Computed values

| Compound | Symmetry | Functional | DOS near EF (about ±0.2 eV) [states/eV per atom] | Spin polarization P close to the Fermi level [%] | Highest spin moment of any atom [μ_B] |
|---|---|---|---|---|---|
| PtRuCd₆C₂ | P4/mmm | r²SCAN | 0.435 | -26.96 | 1.451 |